Calculated properties

Stillinger-Weber (force field) gives monoclinic Cd1 Hg2 S4 Se6 Zn7 (Cm, no. 8) a polycrystalline shear wave velocity of 2.282 km s⁻¹ and a θD from elastic constants of 267.5 K.

PET-OMat-S (machine-learned potential) predicts that Gd2Co2BC3 (P1) has a polycrystalline shear wave velocity of 3.008 km s⁻¹ and a θD from elastic constants of 427.5 K.

DFT (r2SCAN) predicts that La2Co2PbGe3Si2 (C2) has a polycrystalline shear wave velocity of 2.681 km s⁻¹ and a θD from elastic constants of 331.2 K.

DFT (r2SCAN) gives orthorhombic Ag1 Al1 Se1 Te1 (I212121, no. 24) a polycrystalline shear wave velocity of 1.823 km s⁻¹ and a θD from elastic constants of 202.3 K.

PET-MAD-S 1.6 (machine-learned potential) gives rhombohedral Cd1 Hg3 S3 Se1 (R3m, no. 160) a polycrystalline shear wave velocity of 1.365 km s⁻¹ and a θD from elastic constants of 153.4 K.

DFT (PBEsol) gives tetragonal Ag3 Al2 Ni1 Ti6 (I4mm, no. 107) a polycrystalline shear wave velocity of 2.850 km s⁻¹ and a θD from elastic constants of 380.6 K.

PET-OMat-S (machine-learned potential) gives orthorhombic Au3 C4 Nb8 Sn1 (Imm2, no. 44) a polycrystalline shear wave velocity of 2.686 km s⁻¹ and a θD from elastic constants of 358.8 K.

PET-OMAD-S (machine-learned potential) gives monoclinic Au2 Ba8 P2 S2 Se1 Te1 (Pm, no. 6) a polycrystalline shear wave velocity of 1.839 km s⁻¹ and a θD from elastic constants of 186.1 K.

MACE-MPA-0 (machine-learned potential) predicts that orthorhombic Ge3 Hf3 Ti2 Zr1 (Amm2, no. 38) has a polycrystalline shear wave velocity of 2.726 km s⁻¹ and a θD from elastic constants of 344.1 K.

DFT (r2SCAN) gives monoclinic Fe4 Nb3 P4 Zr1 (Pm, no. 6) a polycrystalline shear wave velocity of 4.322 km s⁻¹ and a θD from elastic constants of 610.2 K.

MACE-MPA-0 (machine-learned potential) gives orthorhombic B6 Ca1 Cr1 V1 (Imm2, no. 44) a polycrystalline shear wave velocity of 6.201 km s⁻¹ and a θD from elastic constants of 963.8 K.

MACE-MPA-0 (machine-learned potential) predicts that cubic Ce1 In4 La3 Pt16 (P-43m, no. 215) has a polycrystalline shear wave velocity of 1.841 km s⁻¹ and a θD from elastic constants of 229.9 K.

DFT (PBEsol) gives Pb7S2Se2Te3 (P-1) (remark: doubtful: it relaxed to a cell whose proportions differ from the given one's by over 8%) a polycrystalline shear wave velocity of 1.865 km s⁻¹ and a θD from elastic constants of 199.3 K.

DFT (r2SCAN) gives hexagonal Ni3 Pt2 Y1 (P6/mmm, no. 191) a polycrystalline shear wave velocity of 2.551 km s⁻¹ and a θD from elastic constants of 341.8 K.

MACE-MPA-0 (machine-learned potential) predicts that VCr3Fe5 (Imm2) has a polycrystalline shear wave velocity of 3.403 km s⁻¹ and a θD from elastic constants of 494.9 K.

DFT (PBEsol) gives cubic Ag1 Au3 Bi4 Sr4 (P-43m, no. 215) a polycrystalline shear wave velocity of 1.537 km s⁻¹ and a θD from elastic constants of 166.1 K.

DFT (PBEsol) gives NaLiTiF6 (P312) a polycrystalline shear wave velocity of 3.019 km s⁻¹ and a θD from elastic constants of 443.3 K.

SevenNet-l3i5 (machine-learned potential) predicts that monoclinic Co1 Fe4 Ni4 Pd5 (Pm, no. 6) has a polycrystalline shear wave velocity of 2.390 km s⁻¹ and a θD from elastic constants of 341.0 K.

PET-OMat-S (machine-learned potential) predicts that monoclinic Cd2 Hg6 S1 Se3 Te4 (Pm, no. 6) has a polycrystalline shear wave velocity of 1.403 km s⁻¹ and a θD from elastic constants of 146.0 K.

PET-MAD-S 1.6 (machine-learned potential) gives tetragonal Cd2 P4 Pb1 Sn1 (I-4, no. 82) a polycrystalline shear wave velocity of 2.162 km s⁻¹ and a θD from elastic constants of 242.5 K.

PET-OMAD-S (machine-learned potential) gives monoclinic Be1 Cd2 Se1 Te3 Zn1 (Cm, no. 8) a polycrystalline shear wave velocity of 1.840 km s⁻¹ and a θD from elastic constants of 202.4 K.

PET-OMat-S (machine-learned potential) predicts that orthorhombic Ge1 Pb1 Si4 Sn6 (C222, no. 21) has a polycrystalline shear wave velocity of 2.326 km s⁻¹ and a θD from elastic constants of 247.0 K.

PET-MAD-S 1.6 (machine-learned potential) gives orthorhombic Ca4 Ge1 Nb4 Sn3 (Amm2, no. 38) a polycrystalline shear wave velocity of 2.614 km s⁻¹ and a θD from elastic constants of 298.7 K.

PET-OMat-S (machine-learned potential) gives triclinic As6 Be4 N1 Sb1 Si4 (P1, no. 1) a polycrystalline shear wave velocity of 3.587 km s⁻¹ and a θD from elastic constants of 448.3 K.